Computed values

| Compound | Case | Functional | Remark | Energy per atom relative to the bulk metal [eV] | Binding energy per atom against free atoms (positive if bound) [eV] |
|---|---|---|---|---|---|
| Cu3 supported on Si(100)-2×1 saturated with NH2 and H (one of each per dimer, all NH2 on the same side of the row) | most stable structure located, not reacted with the substrate | DFT-PBEsol | the same calculation in r2SCAN+rVV10 missed its lab check; may include a change of the surface itself; an atom lies within the surface; rests on an intact structure that is metastable against reacting with the surface; the flat form may be barely stable, or a saddle | 1.01 | 3.07 |